Computed values

r2SCAN+rVV10 gives a PbZr0.5Ti0.5O3(001) thin-film capacitor (polar tetragonal P4mm phase) with Co-terminated CoAl(001) electrodes at zero bias (short circuit) (17 cation planes thick, ending in PbO, ordered alloy, CsCl-type CoAl strained to fit the film, abrupt single-domain model) (remark: not checked against measurements) an OOP polarization at E = 0 for the atomic configuration at the center of the film of 80.2 μC cm⁻², an out-of-plane strain ε_33 at the film's midplane (reference: bulk at the same in-plane lattice) of -0.3 % and an average out-of-plane polar cation–anion displacement in the bulk of 0.42 Å. optB88-vdW//rev-vdW-DF2 predicts that the reaction HfCp(NH)Cl3* → HfCpCl3* + NH* on Hf/N-terminated HfN(100) (remark: this method puts whole depositions too far uphill) has a reaction energy with each species adsorbed separately of 1.39 eV. HSE06//r2SCAN+rVV10 gives the reaction HCl(g) → HCl(surface, split or whole) on reconstructed α-cristobalite SiO2(101) with NH2, after adsorbing 0.6 HCl per nm² (1.63 nm² supercell) (remark: not checked against measurements; the surface is metastable, as it has a lower form) an average reaction energy from zero to this coverage of -0.54 eV. r2SCAN+rVV10 gives oxygen-deficient ferroelectric o-phase Hf0.5Zr0.5O2 (Pca2_1), uncompensated, O-site vacancy fraction 3.12% (epitaxially strained to the (111) plane of the polar phase at +2% biaxial strain, in its own lowest-energy orientation, single Hf16Zr16O62 SQS) (remark: not checked against measurements) an energy relative to the polar o-phase (Pca2_1) film of 0.0 meV per formula unit.